r²SCAN predicts that YScO$_{2}$(O$_{2}$) (#8) has a mean Y on-site force constant of 284 N/m, a mean Sc on-site force constant of 219 N/m and a mean O on-site force constant of 207 N/m.
r²SCAN gives LiMgN (Pnma) a mean Li on-site force constant of 84 N/m, a mean Mg on-site force constant of 187 N/m and a mean N on-site force constant of 181 N/m.
r²SCAN gives PdSnS (#29) a mean Pd on-site force constant of 169 N/m, a mean Sn on-site force constant of 150 N/m and a mean S on-site force constant of 135 N/m.
r2SCAN+rVV10 predicts that Ca2SiSe4 (Pnma) has a mean Ca on-site force constant of 79 N/m, a mean Si on-site force constant of 247 N/m and a mean Se on-site force constant of 116 N/m.